## yttrium and hydrogen co-doped monoclinic HfO2 (P21/c) with cation-site and anion-site dopant fractions of 6.25% and 3.12% respectively, zero stress, one Hf30Y2O62H2 special quasirandom structure (SQS)
HSE results
remark: not checked against measurements
calculated band gap Eg (counting any defect levels): 5.9 eV

## the gas-phase dissociative ionization e⁻ + Fe(CO)3(py) → Fe(CO)3 + pyridine⁺ + 2 e⁻, py: pyridine
r2SCAN-D4//ωB97X-D3(BJ) results
remark: not checked against measurements
thermodynamic threshold (T = 0 K): 10.34 eV

## aqueous [Si(C2O4)3]²⁻, octahedral, singlet, ligand bound by 6 carboxyl O; ligand, in any protonation state: oxalate
ωB97M-V/SMD//B3LYP-D4 with no outer waters results
highest occupied MO energy: -10.383 eV
LUMO level (possibly a diffuse orbital): 0.487 eV
continuum solvation energy: -614.9 kJ/mol
electric dipole moment with respect to the center of mass: 0.02 D

## MgO [Fm-3m], S migration by the interstitial mechanism, path: the lowest for long-range travel within one plane, charge +2
r²SCAN results
remark: a rival form or path lies close; not checked against measurements
migration volume ΔVm = ∂Em/∂P: -2.2 Å³
lowest slope of migration energy vs. tensile biaxial strain in the (001) plane among hop orientations: -115 meV/%
dE_m/dε for in-plane biaxial strain, (001) plane (ε > 0 in tension, max. over orientations): 106 meV/%
smallest signed change in migration barrier per unit tensile strain over all orientations, uniaxial stress along [110]: -86 meV/%
upper limit over orientations of the slope of hopping barrier versus tensile strain, uniaxial loading along [110]: 116 meV/%

## Si2N2O [No. 36], vanadium interstitial migration, path: the lowest for long-range travel along one line, charge +2
r²SCAN results
remark: not checked against measurements
Em: 0.70 eV

## an adlayer of atomic O on Al-terminated NiAl(100), 1.0 nm² cell
RPBE//rev-vdW-DF2 results
remark: not checked against measurements; the surface itself rearranges; lies above a mixture of thinner and denser layers in rev-vdW-DF2
average formation energy per adsorbate with respect to O2 gas, 6.0 adsorbates/nm²: -3.91 eV

## hydroxylated α-Al2O3(0001), with 15.3 bridging OH per nm², reaction O-H* + Mn(iPr-amd)2 → O-Mn(iPr-amd)* + HiPr-amd (first ligand exchange; iPr-amd = N,N'-diisopropylacetamidinato), 1.37 nm² cell
r2SCAN+rVV10 results
remark: not checked against measurements; a bond of the adsorbed molecule has already changed
adsorption energy before reaction (negative if bound): -1.37 eV

## gas-phase protonolysis Rh(hfac)(CO)2 + CH3OH → Rh(CH3O)(CO)2 + Hhfac, Hhfac: hexafluoroacetylacetone (enol), hfac: hexafluoroacetylacetonate
collision-limit rate theory on r2SCAN-D4//ωB97X-D3(BJ) results
remark: the same calculation in ωB97M-V missed its lab check on rates; no saddle was found, and the real rate may be far lower
upper bound on log10(k∞/cm³ molecule⁻¹ s⁻¹) at 100 °C: -28.5
upper bound on log10(k∞/cm³ molecule⁻¹ s⁻¹) at 200 °C: -23.9
upper bound on log10(k∞/cm³ molecule⁻¹ s⁻¹) at 300 °C: -21.0
upper bound on log10(k∞/cm³ molecule⁻¹ s⁻¹) at 400 °C: -18.9

## amorphous oxide of Ga and Zn in the atomic ratio 2:1, O atom (bonded to 2 Ga and 1 Zn at 1.85 to 1.91 Å), quenched sample no. 6, free of defects
r²SCAN results
remark: such values missed their lab check; a learned potential made the glass
C_Q (e²qQ/h) of ¹⁷O: 5.44 MHz
EFG asymmetry parameter η: 0.07

## alpha-quartz SiO2 [P3221], Hf on Si's site next to Mg on Si's site, charge -1, spin 1/2, about C1 symmetry, nucleus: Si with 4 O at 1.58 to 1.64 Å, 3.32 Å from the atom with the most spin
PBEsol on HSE06 geometries results
remark: HSE06, which gave the structure, may spread the hole too far
atomic spin population (Voronoi partitioning): 0.004 electrons

## bare rutile SnO2(110), ordered monolayer of the carboxylic acid C19H38O2 (R-COOH → RCOO* + H*, R = octadecyl, H* on a surface anion), 4.66 molecules per nm², 2 per cell
rev-vdW-DF2 results
remark: sensitive to the slab's thickness; not every molecule is bonded to the surface; protons moved, so the layer isn't quite the equation's product
total number of gauche linkages in the tails: 0 per cell
mean number of adsorbate–substrate bonds: 1 per molecule
average distance from the adsorbate's O to the surface Sn atoms it is bonded to: 2.17 angstrom

## aqueous oxidation of the Si-Si bond of SiH(OSiH3)(SiH3)-SiH3 (a cluster model of silicon's native oxide) by H2O2 with F⁻, +3 explicit H2O, [preassociated etchant] = 1 M, stepwise oxidation
ωB97M-V/SMD//B3LYP-D4 results
remark: this method missed its lab check
maximum Gibbs energy rise from the reactants or any minimum to a later transition state at 25 °C: 76.9 kJ/mol
log₁₀(k_TST/s⁻¹) per bond (25 °C, [preassociated etchant] = 1 M): -0.7